## PbPtI6 (C2/c)
r²SCAN+rVV10 results
crystal density: 6.19 g cm⁻³
energy relative to competing phases: 75 meV/atom
cohesive energy: 2.55 eV per atom

## As1 O5 Ta1 (P2₁/c)
r²SCAN results
crystal density: 5.31 g cm⁻³
energy relative to competing phases: -58 meV/atom
cohesive energy: 5.80 eV per atom

## Li1 N3 Ti2 (Immm), spin polarization neglected
r²SCAN results
crystal density: 3.32 g cm⁻³
cohesive energy: 5.75 eV per atom

## Na20Sr6Pt3 (P-3)
PBEsol results
crystal density: 2.44 g cm⁻³
N(EF): 0.49 per eV per atom

## Ba1 In2 Sb2 (P-6m2)
r²SCAN+rVV10 results
crystal density: 5.74 g cm⁻³
cohesive energy: 3.26 eV per atom
N(EF): 0.006 per eV per atom

## Cl1 N1 O2 (P2₁)
optB86b-vdW results
crystal density: 1.87 g cm⁻³

## F3 Fe1 K1 (Ibam)
r²SCAN+U results
crystal density: 3.61 g cm⁻³
energy relative to competing phases: -25 meV/atom

## B2 O6 Rb1 V1 (Cc)
LDA results
crystal density: 3.47 g cm⁻³

## In3 P1 S2 (P3m1)
r²SCAN+rVV10 results
crystal density: 4.67 g cm⁻³
energy relative to competing phases: 42 meV/atom
cohesive energy: 3.49 eV per atom

## NaMg2F5 (Cmmm)
r²SCAN results
crystal density: 2.96 g cm⁻³
cohesive energy: 4.67 eV per atom

## H6 Ir1 Li2 Ni1 (Fm-3m)
r²SCAN results
crystal density: 6.06 g cm⁻³
energy relative to competing phases: 42 meV/atom
cohesive energy: 3.21 eV per atom
N(EF): 0.14 per eV per atom

## Cd1 Cs2 Se4 Ti1 (Imm2)
r²SCAN results
crystal density: 4.19 g cm⁻³
energy relative to competing phases: 14 meV/atom
cohesive energy: 3.48 eV per atom

## H1 Rh1 Ti3 (P4₂/mmc)
r²SCAN+rVV10 results
crystal density: 6.35 g cm⁻³
energy relative to competing phases: 130 meV/atom
cohesive energy: 5.01 eV per atom
N(EF): 0.77 per eV per atom

## Cu2 Te5 Zr2 (P-3m1), spin polarization neglected
r²SCAN results
crystal density: 6.14 g cm⁻³
cohesive energy: 4.11 eV per atom
N(EF): 0.215 per eV per atom

## Ag1 Bi1 K1 Na1 (P2₁/c)
r²SCAN+rVV10 results
crystal density: 5.38 g cm⁻³
energy relative to competing phases: 86 meV/atom
cohesive energy: 2.24 eV per atom
N(EF): 0.01 per eV per atom

## O4 Sn1 Ti1 (P2/c)
r²SCAN results
crystal density: 5.79 g cm⁻³
energy relative to competing phases: 21 meV/atom
cohesive energy: 5.80 eV per atom